{"formula": "MgHfHg₆", "sg": "P-6m2, #187", "xc": "PET-OMat-S (machine-learned potential)", "compression modulus [GPa]": 59}
{"formula": "HfSn₃O₈", "sg": "Cmmm, #65", "xc": "PBEsol", "mean atomic volume [A^3/atom]": 10.9}
{"formula": "Hf3Mn", "sg": "P4/mmm", "xc": "PBE", "E_form [eV atom⁻¹]": -0.04}
{"formula": "Fe₂Co₂PtNi₇", "sg": "Pmm2, #25", "xc": "PBE", "first-shell Co bond distance (max.) [angstrom]": 2.593}